N_O near the a-Al₂O₃/a-In₃GaZn₂O₈ interface, 2.4 Å into the amorphous In3GaZn2O8 from interface 1, at a site bonded to 2 Ga + 1 Zn
functional: HSE06 hybrid DFT
remark: one site in one model; shallow levels aren't counted; includes a wider rearrangement of the stack; a more oxidized form may be more stable; its depth differs with its charge
stable charge state at the VBM of amorphous In₃GaZn₂O₈: 5 e
equilibrium defect charge in the n-type limit, EF = EC of amorphous In₃GaZn₂O₈: -1 e

O vacancy with 2 of its neighboring O swapped for 2 N, near the a-HfO₂/a-In₃GaZn₂O₈ interface, 0.1 Å into the amorphous HfO2 from interface 1
functional: HSE06 hybrid DFT
remark: one site in one model; shallow levels aren't counted; involves a charge at which two N have bonded as N2 or its anion; the defect moves or rebonds away from this site; includes a wider rearrangement of the stack
stable charge state at the VBM of amorphous In₃GaZn₂O₈: 6 e